First-principles data

Aluminum-site cobalt in Al₄BaO₇ [Pmn2₁, No. 31] (Wyckoff position 4b at (0.25, 0.18, 0.47), most favourable chemical potential limit for the defect) was studied in r2SCAN with HSE06 band edges, where its formation energy with Fermi level at valence band top (charge +2) equals -0.74 eV, its formation energy with Fermi level at valence band top (charge +1) equals -0.77 eV and its formation energy with Fermi level at valence band top (charge 0) equals 0.71 eV.

Barium-site potassium in PdLa₂BaO₅ [P4/mbm, No. 127] (at the defect's most favorable μ limit) was studied in r2SCAN with HSE06 band edges (remark: further charges may be stable), where its formation energy with Fermi level at valence band top (charge 0) equals 0.86 eV.

Within r2SCAN with HSE06 band edges, oxygen-site nitrogen in Y₂Ba₂O₅ [C2/m, No. 12] (most favourable growth environment for this defect, position 4i, (x, y, z) = (0.34, 0, 0.62)) is found to have a formation energy with Fermi level at valence band top (charge +2) of -0.40 eV.

Within r2SCAN+rVV10 with HSE06 band edges, an indium interstitial in In₅AgSe₈ [P4̄2m, No. 111] (at the defect's most favorable μ limit) (remark: further charges may be stable) is found to have a formation energy with Fermi level at valence band top (charge +3) of -1.84 eV, a formation energy with Fermi level at valence band top (charge +2) of -0.80 eV, a formation energy with Fermi level at valence band top (charge +1) of 0.32 eV and a formation energy with Fermi level at valence band top (charge 0) of 1.49 eV.

A hydrogen interstitial defect in V₂BaTeO₈ [P2₁/c, No. 14] (at the defect's most favorable μ limit) was studied in r2SCAN with HSE06 band edges, where its formation energy with Fermi level at valence band top (charge 0) equals 0.68 eV.

Within r2SCAN+rVV10 with HSE06 band edges, a bismuth interstitial in Bi₆TeO₁₂ [R3̄, No. 148] (at the defect's most favorable μ limit) (remark: further charges may be stable) is found to have a formation energy with Fermi level at valence band top (charge +3) of -1.13 eV.

Within r2SCAN with HSE06 band edges, silicon-site germanium in AlMnSi [I4mm, No. 107] (at the defect's most favorable μ limit) (remark: further charges may be stable) is found to have a formation energy with Fermi level at valence band top (charge 0) of 0.62 eV.

Nb on Ti's site in SrTiSiO5 [C2/c] (in the growth that favours it most) was studied in r2SCAN with HSE06 band edges (remark: further charges may be stable), where its formation energy with Fermi level at valence band top (charge +1) equals -3.81 eV and its formation energy with Fermi level at valence band top (charge 0) equals -0.07 eV.

Mn on Zn's site in Zn2SeS [R3m] (site 3a at 0 0 0, in the growth that favours it most) was studied in r2SCAN with HSE06 band edges, where its formation energy with Fermi level at valence band top (charge +2) equals 1.04 eV, its formation energy with Fermi level at valence band top (charge +1) equals 0.38 eV and its formation energy with Fermi level at valence band top (charge 0) equals 0.27 eV.

Zinc-site manganese in BeZn₄S₅ [I4̄m2, No. 119] (at (0, 0, 0.2), Wyckoff 4e, for the growth condition that minimizes the defect's E_f) was studied in r2SCAN with HSE06 band edges (remark: further charges may be stable), where its formation energy with Fermi level at valence band top (charge +2) equals 0.78 eV and its formation energy with Fermi level at valence band top (charge 0) equals 0.16 eV.

Within r2SCAN with HSE06 band edges, an aluminum interstitial in orthorhombic aluminium molybdate (at the defect's most favorable μ limit) is found to have a formation energy with Fermi level at valence band top (charge +1) of 0.71 eV.

Within r2SCAN with HSE06 band edges, bismuth-site tin in bismuth orthoborate (BiBO₃) [P2₁/c, No. 14] (at the defect's most favorable μ limit) is found to have a formation energy with Fermi level at valence band top (charge +1) of -0.62 eV.

Germanium-site aluminum in pseudowollastonite-type barium metagermanate (at (0, 0.83, 0.25), Wyckoff 4e, for the growth condition that minimizes the defect's E_f) was studied in r2SCAN with HSE06 band edges, where its formation energy with Fermi level at valence band top (charge 0) equals 2.03 eV and its formation energy with Fermi level at valence band top (charge -1) equals 3.53 eV.

Bismuth-site tin in sillenite-type Bi₁₂GeO₂₀ (at the defect's most favorable μ limit) was studied in r2SCAN with HSE06 band edges, where its formation energy with Fermi level at valence band top (charge +1) equals -0.57 eV.

Hafnium-site aluminum in monoclinic hafnium(IV) oxide (at the defect's most favorable μ limit) was studied in r2SCAN with HSE06 band edges, where its formation energy with Fermi level at valence band top (charge +1) equals 1.77 eV, its formation energy with Fermi level at valence band top (charge 0) equals 2.60 eV and its formation energy with Fermi level at valence band top (charge -1) equals 3.77 eV.

Within r2SCAN+rVV10 with HSE06 band edges, Cl on O's site in Ba2OSe [Pmn21] (in the growth that favours it most) (remark: further charges may be stable) is found to have a formation energy with Fermi level at valence band top (charge +1) of -2.15 eV and a formation energy with Fermi level at valence band top (charge 0) of 0.73 eV.

W on Ta's site in M-type LuTaO4 [C2/c] (in the growth that favours it most) was studied in r2SCAN with HSE06 band edges, where its formation energy with Fermi level at valence band top (charge +1) equals -3.46 eV, its formation energy with Fermi level at valence band top (charge 0) equals 0.48 eV and its formation energy with Fermi level at valence band top (charge -1) equals 5.15 eV.

Within r2SCAN with HSE06 band edges, barium-site lanthanum in barium calcium tungsten oxide (Ba₂CaWO₆) [I4/m, No. 87] (at the defect's most favorable μ limit) (remark: further charges may be stable) is found to have a formation energy with Fermi level at valence band top (charge +1) of -3.02 eV and a formation energy with Fermi level at valence band top (charge 0) of 0.71 eV.

Niobium-site tungsten in monoclinic double perovskite NbInSr₂O₆ (at the defect's most favorable μ limit) was studied in r2SCAN with HSE06 band edges, where its formation energy with Fermi level at valence band top (charge +1) equals -3.32 eV, its formation energy with Fermi level at valence band top (charge 0) equals 0.89 eV and its formation energy with Fermi level at valence band top (charge -1) equals 5.66 eV.

Within r2SCAN with HSE06 band edges, a tungsten-on-calcium antisite defect in monoclinic WCaSr₂O₆ (at the defect's most favorable μ limit) is found to have a formation energy with Fermi level at valence band top (charge +2) of -5.68 eV, a formation energy with Fermi level at valence band top (charge +1) of -1.85 eV and a formation energy with Fermi level at valence band top (charge 0) of 2.42 eV.

Bismuth-site tin in zircon-type bismuth vanadium tetraoxide (at the defect's most favorable μ limit) was studied in r2SCAN with HSE06 band edges, where its formation energy with Fermi level at valence band top (charge +1) equals -0.82 eV.

Within r2SCAN with HSE06 band edges, Ge vacancy in In2Ge2O7 [Fd-3m] (in the growth that favours it most) is found to have a formation energy with Fermi level at valence band top (charge +4) of 1.43 eV.

A bismuth interstitial in YBiP₂O₈ [I4̄m2, No. 119] (at the defect's most favorable μ limit) was studied in r2SCAN with HSE06 band edges (remark: further charges may be stable), where its formation energy with Fermi level at valence band top (charge +2) equals 0.61 eV.

Magnesium-site chromium in MgBaAsF [P4/nmm, No. 129] (at the defect's most favorable μ limit) was studied in r2SCAN with HSE06 band edges, where its formation energy with Fermi level at valence band top (charge +3) equals -0.09 eV.